First-principles data

monoclinic SrVO5P [C2/c, no. 15], at 300 K by r2SCAN+U -> phononic part of the thermal conductivity 3.8 W/m-K, κ_lat without phonon-isotope scattering 3.8 W/m-K, lattice contribution to the thermal conductivity with 100 nm grains 3.1 W/m-K, thermal diffusivity due to phonons 1.6 mm²/s, CV 2.39 MJ/(m³ K), heat-capacity-weighted anharmonic phonon linewidth as a percentage of frequency 2.2
tetragonal In2AsP [P-4m2, no. 115], at 600 K by r2SCAN+rVV10 -> phononic part of the thermal conductivity 14 W/m-K, κ_lat without phonon-isotope scattering 14 W/m-K, lattice contribution to the thermal conductivity with 100 nm grains 4.8 W/m-K, thermal diffusivity due to phonons 9.2 mm²/s, CV 1.52 MJ/(m³ K), heat-capacity-weighted anharmonic phonon linewidth as a percentage of frequency 2.0
Y5Si3 [P63/mcm], at 600 K by r2SCAN meta-GGA (remark: metallic, and in good metals electrons carry most of the heat; by r2SCAN, their part is 5.5 W/(m K) at 300 K; the lattice part leaves out scattering by electrons, so may be too high) -> a-axis phonon thermal conductivity κph 2.1 W/m-K, lattice contribution to the b-axis thermal conductivity 2.1 W/m-K, c-axis lattice thermal conductivity 1.6 W/m-K
L12 Cu3Au [Pm-3m], at 300 K by r2SCAN meta-GGA (remark: metallic, and in good metals electrons carry most of the heat; the lattice part leaves out scattering by electrons, so may be too high) -> phononic part of the thermal conductivity 3.6 W/m-K, κ_lat without phonon-isotope scattering 3.6 W/m-K, lattice contribution to the thermal conductivity with 100 nm grains 2.7 W/m-K, thermal diffusivity due to phonons 1.2 mm²/s, CV 3.05 MJ/(m³ K), heat-capacity-weighted anharmonic phonon linewidth as a percentage of frequency 3.5
cubic GaIrTiMg [F-43m, no. 216], at 600 K by r2SCAN meta-GGA -> phononic part of the thermal conductivity 1.7 W/m-K, κ_lat without phonon-isotope scattering 1.7 W/m-K, lattice contribution to the thermal conductivity with 100 nm grains 1.5 W/m-K, thermal diffusivity due to phonons 0.64 mm²/s, CV 2.66 MJ/(m³ K), heat-capacity-weighted anharmonic phonon linewidth as a percentage of frequency 6.0
tetragonal Al4MnZnSe8 [P-4, no. 81], at 600 K by r2SCAN+rVV10 -> a-axis phonon thermal conductivity κph 3.1 W/m-K, lattice contribution to the b-axis thermal conductivity 3.1 W/m-K, c-axis lattice thermal conductivity 3.4 W/m-K
monoclinic SrVO6P [P21/c, no. 14], at 300 K by r2SCAN meta-GGA -> a-axis phonon thermal conductivity κph 1.7 W/m-K, lattice contribution to the b-axis thermal conductivity 2.2 W/m-K, c-axis lattice thermal conductivity 2.5 W/m-K
In2CrS4 [Imma], at 300 K by r2SCAN meta-GGA -> phononic part of the thermal conductivity 4.5 W/m-K, κ_lat without phonon-isotope scattering 4.5 W/m-K, lattice contribution to the thermal conductivity with 100 nm grains 2.5 W/m-K, thermal diffusivity due to phonons 2.6 mm²/s, CV 1.75 MJ/(m³ K), heat-capacity-weighted anharmonic phonon linewidth as a percentage of frequency 2.2
rhombohedral Nb3ZrO6 [R-3, no. 148], at 300 K by r2SCAN meta-GGA -> a-axis phonon thermal conductivity κph 12 W/m-K, lattice contribution to the b-axis thermal conductivity 12 W/m-K, c-axis lattice thermal conductivity 14 W/m-K
monoclinic Zn2MoO7Se [P21, no. 4], at 300 K by r2SCAN meta-GGA -> phononic part of the thermal conductivity 1.2 W/m-K, κ_lat without phonon-isotope scattering 1.2 W/m-K, lattice contribution to the thermal conductivity with 100 nm grains 1.1 W/m-K, thermal diffusivity due to phonons 0.53 mm²/s, CV 2.27 MJ/(m³ K), heat-capacity-weighted anharmonic phonon linewidth as a percentage of frequency 5.1
Ti2Ru3As2 [R3m], at 300 K by r2SCAN meta-GGA -> a-axis phonon thermal conductivity κph 12 W/m-K, lattice contribution to the b-axis thermal conductivity 12 W/m-K, c-axis lattice thermal conductivity 9.1 W/m-K
orthorhombic Sc2S3 (scandium(III) sulfide) [Fddd, no. 70], at 600 K by r2SCAN meta-GGA -> a-axis phonon thermal conductivity κph 2.7 W/m-K, lattice contribution to the b-axis thermal conductivity 2.6 W/m-K, c-axis lattice thermal conductivity 2.6 W/m-K